According to the study of a defect in HSE06 (on r2SCAN+rVV10's structures), H in an interstitial position in NaHoSe2 (No. 166) (remark: 4f levels left out) has a HSE06 acceptor ionisation energy of the defect, measured from the top of the valence band of 1.49 eV, a deepest defect level from the nearest band edge (HSE06) of 1.14 eV and an interstitial H donor level below the CBM (HSE06) of 1.14 eV.

At the the study of a defect in HSE06 (on r2SCAN+rVV10's structures) level, a Cd substitutional on Ag in AgC2O2 (No. 14) shows a HSE06 acceptor ionisation energy of the defect, measured from the top of the valence band of 2.55 eV, a deepest defect level from the nearest band edge (HSE06) of 0.23 eV and a dopant donor level below the CBM (HSE06) of 0.23 eV.

According to the study of a defect in HSE06 (on r2SCAN's structures), a N vacancy in wurtzite AlN (No. 186) has a HSE06 acceptor ionisation energy of the defect, measured from the top of the valence band of 4.74 eV, a HSE06-calculated depth of the deepest anion vacancy defect level, measured from the nearer of the VBM and CBM of 1.37 eV and a depth of the defect donor level from the conduction band edge (HSE06 hybrid functional) of 1.37 eV.

According to the study of a defect in HSE06 (with r2SCAN's lattice and size correction), Cl on O's site in Sc2GaAlO6 (P21/c) has a HSE06 acceptor ionisation energy of the defect, measured from the top of the valence band of 6.27 eV, a deepest defect level from the nearest band edge (HSE06) of 0.72 eV and a HSE06 depth of the Cl donor level below the CBM of 0.72 eV.

At the the study of a defect in HSE06 (with r2SCAN's lattice and size correction) level, a N vacancy in MgAl4GeN6 (No. 4) shows a HSE06 acceptor ionisation energy of the defect, measured from the top of the valence band of 3.97 eV, a HSE06-calculated depth of the deepest anion vacancy defect level, measured from the nearer of the VBM and CBM of 1.47 eV and a depth of the defect donor level from the conduction band edge (HSE06 hybrid functional) of 1.47 eV.

At the the study of a defect in HSE06 (with r2SCAN's lattice and size correction) level, H in an interstitial position in wurtz-stannite Cu2HgSiS4 shows a HSE06 acceptor ionisation energy of the defect, measured from the top of the valence band of 1.27 eV, a deepest defect level from the nearest band edge (HSE06) of 0.43 eV, an interstitial H donor level below the CBM (HSE06) of 0.43 eV and a HSE06 formation energy of H_i⁺ at the VBM (H2 gas reference) of 0.73 eV.

At the the study of a defect in HSE06 (with r2SCAN+rVV10's lattice and size correction) level, a La substitutional on Zn in Zn2InNbN4 (No. 6) shows a HSE06 acceptor ionisation energy of the defect, measured from the top of the valence band of 1.62 eV, a deepest defect level from the nearest band edge (HSE06) of 0.56 eV and a HSE06 depth of the La donor level below the CBM of 0.56 eV.

At the the study of a defect in HSE06 (on r2SCAN+rVV10's structures) level, a Cl substitutional on S in Rb2Ge2S5 (No. 15) shows a HSE06 acceptor ionisation energy of the defect, measured from the top of the valence band of 2.06 eV, a deepest defect level from the nearest band edge (HSE06) of 1.52 eV and a dopant donor level below the CBM (HSE06) of 1.52 eV.